First-principles data

compound & symmetry & theory & result \\
\hline
orthorhombic silver thiogallate & - & DFT-r2SCAN & EFG tensor eigenvalue V$_{zz}$ for Ag 2.85 ×10²¹ V/m²; EFG asymmetry parameter η at the Ag site 0.39; EFG tensor eigenvalue V$_{zz}$ for Ga -0.88 ×10²¹ V/m²; EFG asymmetry parameter η at the Ga site 0.83; size of the Ga NMR quadrupolar coupling C$_Q$ 3.65 MHz; highest ν$_{NQR}$(Ga) 2.02 MHz \\
Sc$_6$As$_3$TeS$_2$ & C2/m & DFT-r2SCAN & EFG tensor eigenvalue V$_{zz}$ for Te 2.84 ×10²¹ V/m²; EFG asymmetry parameter η at the Te site 0.10; EFG tensor eigenvalue V$_{zz}$ for S 0.57 ×10²¹ V/m²; EFG asymmetry parameter η at the S site 0.53; size of the S NMR quadrupolar coupling C$_Q$ 0.956 MHz; highest ν$_{NQR}$(S) 0.500 MHz \\
KNaTiS$_3$ & Cmcm & r2SCAN+rVV10 & EFG tensor eigenvalue V$_{zz}$ for K 1.79 ×10²¹ V/m²; EFG asymmetry parameter η at the K site 0.88; size of the K NMR quadrupolar coupling C$_Q$ 2.61 MHz; highest ν$_{NQR}$(K) 1.46 MHz; EFG tensor eigenvalue V$_{zz}$ for Na 0.34 ×10²¹ V/m²; EFG asymmetry parameter η at the Na site 0.87 \\
Cs$_2$VCl$_4$F$_2$ & C2/m & r2SCAN+U+rVV10 & EFG tensor eigenvalue V$_{zz}$ for Cs 4.48 ×10²¹ V/m²; EFG asymmetry parameter η at the Cs site 0.61; size of the Cs NMR quadrupolar coupling C$_Q$ 0.372 MHz; highest ν$_{NQR}$(Cs) 0.077 MHz; EFG tensor eigenvalue V$_{zz}$ for V 0.30 ×10²¹ V/m²; EFG asymmetry parameter η at the V site 0.41 \\
InGa$_2$Sn$_2$ & P4/mbm & DFT-r2SCAN & EFG tensor eigenvalue V$_{zz}$ for In -3.34 ×10²¹ V/m²; EFG asymmetry parameter η at the In site 0.00; size of the In NMR quadrupolar coupling C$_Q$ 62.4 MHz; highest ν$_{NQR}$(In) 10.4 MHz; EFG tensor eigenvalue V$_{zz}$ for Ga -2.49 ×10²¹ V/m²; EFG asymmetry parameter η at the Ga site 0.27 \\
V$_3$CrB$_4$ & Pmm2 & DFT-r2SCAN & EFG tensor eigenvalue V$_{zz}$ for Cr -2.63 ×10²¹ V/m²; EFG asymmetry parameter η at the Cr site 0.25; size of the Cr NMR quadrupolar coupling C$_Q$ 9.54 MHz; highest ν$_{NQR}$(Cr) 4.82 MHz \\
KNpF$_4$ & Cmmm & r2SCAN+U & EFG tensor eigenvalue V$_{zz}$ for K -2.02 ×10²¹ V/m²; EFG asymmetry parameter η at the K site 0.07; size of the K NMR quadrupolar coupling C$_Q$ 2.94 MHz; highest ν$_{NQR}$(K) 1.47 MHz; EFG tensor eigenvalue V$_{zz}$ for F 2.64 ×10²¹ V/m²; EFG asymmetry parameter η at the F site 0.93 \\
Sr$_3$YbRhO$_6$ & R$\bar{3}$c & DFT-r2SCAN & EFG tensor eigenvalue V$_{zz}$ for Sr 4.27 ×10²¹ V/m²; EFG asymmetry parameter η at the Sr site 0.44; size of the Sr NMR quadrupolar coupling C$_Q$ 31.5 MHz; highest ν$_{NQR}$(Sr) 5.17 MHz; EFG tensor eigenvalue V$_{zz}$ for Rh 5.45 ×10²¹ V/m²; EFG asymmetry parameter η at the Rh site 0.00 \\